[r²SCAN] Ca3Al3SbSi2O14 [P321], (10-10) surface, ending in O over Ca: filled surface states above valence top = 1.29 eV, tensile surface stress averaged over directions = -1.6 N/m
[r2SCAN+rVV10] PuPS₄ [P-1]: net magnetic moment = 0.83 μB/atom
[r2SCAN+rVV10 with HSE06 band edges] BaMg2Bi2 [P-3m1], La on Ba's site, in the growth that favours it most: formation energy with Fermi level in mid gap = -0.14 eV
[HSE] Cd₅SeS₄ [R3m], Se_Cd, Wyckoff site 3a, x = 0, y = 0, z = 0.8 (remark: further charges may be stable): transition level above valence band (+2/+1) = 0.03 eV, transition level below conduction band (+2/+1) = 1.68 eV, transition level above valence band (+1/0) = 0.31 eV, transition level below conduction band (+1/0) = 1.40 eV, transition level above valence band (0/-1) = 1.68 eV, transition level below conduction band (0/-1) = 0.04 eV
[HSE] gallium vanadium oxide (GaVO₄) [Cmcm], v_V (remark: further charges may be stable): transition level above valence band (+2/+1) = 1.12 eV, transition level below conduction band (+2/+1) = 3.64 eV, transition level above valence band (+1/0) = 2.70 eV, transition level below conduction band (+1/0) = 2.06 eV, transition level above valence band (0/-1) = 2.82 eV, transition level below conduction band (0/-1) = 1.94 eV
[r²SCAN] Ca2(C2O4)Cl2·2H2O [C2/m], (110) surface, ending in Ca over OH: tensile surface stress averaged over directions = 0.4 N/m
[r2SCAN with HSE06 band edges] Ruddlesden–Popper Nd₂Ti₂O₅S₂, Fe_Ti (remark: further charges may be stable): emission width at 300 K (hole capture at charge -2) = 0.47 eV
[r²SCAN] zirconium silicide (ZrSi₂) [Cmcm], (010) surface, Si-terminated, with Zr beneath: outer atoms move out from slab middle (Si) = -0.28 Å
[r²SCAN] bismuth ruthenium oxide (BiRu₂O₆) [P-31m], (0001) surface, terminated by 3 O, with 2 Ru beneath, from the bulk band edges: ionization energy = 7.92 eV
[r2SCAN+rVV10 with HSE06 band edges] silver beryllium tin selenide (Ag₂BeSnSe₄) [I-42m], V_Be: unpaired electrons (charge 0) = 0.00, unpaired electrons (charge -1) = 1, unpaired electrons (charge -2) = 0.00
[r²SCAN] hexagonal WSi₂ (0001) surface, WSi₂-terminated, with WSi₂ beneath: surface energy = 2.02 J/m2
[HSE] indium gallium zinc oxide (InGaZnO₄) [P2/m], (N_O–V_O) defect complex, modeled as an ordered alloy (remark: the host may rearrange around N_O–v_O(+7); N_O–v_O(+7) may not be converged; shallow levels aren't counted): highest stable charge = 7 e